Simulation summary

W(CO)₆ adsorbed on a clean amorphous InGaZnO₄ surface, coverage 0.86 per nm², intact | r2SCAN+rVV10 (remark: one small patch, and a learned potential made the glass; a bond of the surface opens) | q_ads (Bader, net) 0.26 e | vacuum level shift upon adsorption -0.54 eV